{"compound": "tetragonal AlAsGaP", "space_group": "P4̄m2", "system": "superlattice with 2/2 periodicity", "method": "GLLB-SC", "hole mass (harmonic mean over directions) [m_e]": 0.260}
{"compound": "MoSe₂", "system": "two-dimensional crystal, bilayer, 0° twist, Se atop Se", "method": "MACE-MPA-0+D3(BJ) (machine-learned potential)", "binding energy of the two layers [J/m²]": 0.313}
{"compound": "HfSeTe", "system": "two-dimensional crystal, 180°-twisted bilayer, Te-on-Te stacking", "method": "DFT (LDA)", "density of states within about 0.2 eV of the Fermi level [states/eV per atom]": 0.241}
{"compound": "ferroelectric LiNbO₃", "observed": "a = 5.148 Å (trigonal, single crystal), density 4.64 g/cm³ (trigonal 3m, single crystal)", "method": "DFT-PBE", "lattice constant a [Å]": 5.186, "lattice constant c [Å]": 14.00, "density [g/cm³]": 4.517, "mean distance to the nearest neighbour [Å]": 1.924, "mean distance from Nb to its 3 nearest neighbours [Å]": 1.885}
{"compound": "In2GaSe4", "system": "sheet, two layers, turned 180°, Se over Se", "method": "PBE+D3(BJ)", "lattice constant a [Å]": 4.075, "mean distance to the nearest neighbour [Å]": 2.581, "height between the outermost atoms [Å]": 24.39, "spacing of the two layers' centres [Å]": 14.07}
{"compound": "ZnPb4", "space_group": "Ccce", "method": "LAK", "remark": "doubtful: it includes the strain energy of another functional's geometry", "formation energy [eV/atom]": 0.2}
{"compound": "trigonal ordered AlAs₀.₅P₀.₅", "space_group": "P3m1", "system": "superlattice with 1/1 periodicity", "method": "DFT-r2SCAN", "volume [Å³/atom]": 22}
{"compound": "tetragonal CHf₂N", "space_group": "P4/nmm", "system": "superlattice with 2/2 periodicity", "method": "DFT-PBE", "density of states within about 0.4 eV of the Fermi level [states/eV per atom]": 0.201}
{"compound": "In4Ga2Sb3As3", "space_group": "P-4m2", "system": "1 + 1 superlattice", "method": "PET-OMat-S (machine-learned potential)", "bulk modulus [GPa]": 44}
{"compound": "PdAu", "space_group": "P-6m2", "method": "DFT-r2SCAN", "density of states within about 0.4 eV of the Fermi level [states/eV per atom]": 0.611}
{"compound": "trigonal Hg₄SSe₂Te", "space_group": "P3m1", "system": "superlattice with 1/1 periodicity", "method": "DFT-PBEsol", "remark": "doubtful", "elastic constant C44 [GPa]": 11.59, "Poisson's ratio (Hill average)": 0.389, "longitudinal speed of sound in a polycrystal [km/s]": 2.875, "transverse speed of sound in a polycrystal [km/s]": 1.227, "elastic Debye temperature [K]": 133.7}
{"compound": "monoclinic GeO₈Si₂Sn", "space_group": "Pm", "system": "superlattice with 1/1 periodicity", "method": "MACE-MPA-0+D3(BJ) (machine-learned potential)", "bulk modulus [GPa]": 240}
{"compound": "trigonal ordered AlSb₀.₂₅As₀.₇₅", "space_group": "P3m1", "method": "DFT-PBEsol", "bulk modulus [GPa]": 66}
{"compound": "monoclinic MoReS₂SeTe", "space_group": "Pm", "system": "superlattice with 1/1 periodicity", "method": "LDA (VWN)", "calculated band gap [eV]": 0.0}
{"compound": "orthorhombic Ge₂MoSi₂W", "space_group": "Amm2", "system": "superlattice with 1/1 periodicity", "method": "DFT (LDA)", "formation energy [eV/atom]": -0.3}
{"compound": "VCrS4", "space_group": "P2221", "system": "2 + 2 superlattice", "method": "DFT-PBE", "mean distance from V to its 4 nearest neighbours [Å]": 2.200}
{"compound": "Se₂Ti", "system": "two-dimensional crystal, 180°-twisted bilayer, Se-on-Se stacking", "method": "PBE+D3(BJ)", "lattice constant a [Å]": 3.478, "mean distance to the nearest neighbour [Å]": 2.544, "height between the outermost atoms [Å]": 9.672, "spacing of the two layers' centres [Å]": 6.536}
{"compound": "orthorhombic ordered CoGe₀.₅Si₀.₅", "space_group": "Pmn2₁", "method": "DFT-PBEsol", "net magnetic moment [μB/atom]": 0.1}
{"compound": "SnSiGe2", "space_group": "P3m1", "method": "PET-OMAD-S (machine-learned potential)", "volume [Å³/atom]": 25}
{"compound": "MoSSe", "system": "two-dimensional crystal, bilayer, 0° twist, Se at the hollow site", "method": "DFT-HSE06", "remark": "doubtful", "ionization energy [eV]": 6.2}
{"compound": "orthorhombic ordered PdSi₀.₅Ge₀.₅", "space_group": "Pmc2₁", "system": "superlattice with 1/1 periodicity", "method": "PET-OMAD-S (machine-learned potential)", "bulk modulus [GPa]": 147}
{"compound": "NbWSe2S2", "space_group": "P-6m2", "system": "4 + 4 superlattice", "method": "PBE+D3(BJ)", "density [g/cm³]": 7.176, "mean distance to the nearest neighbour [Å]": 2.489, "lattice constant a [Å]": 3.285, "lattice constant c [Å]": 24.70, "mean distance from Se to its 3 nearest neighbours [Å]": 2.559, "mean distance from S to its 3 nearest neighbours [Å]": 2.441}
{"compound": "SnS2", "system": "sheet", "method": "PET-OMAD-S+D3(BJ) (machine-learned potential)", "formation energy [eV/atom]": -0.5}
{"compound": "GaAlP2", "space_group": "P-4m2", "method": "PBEsol+SOC", "hole mass (harmonic mean over directions) [m_e]": 0.271}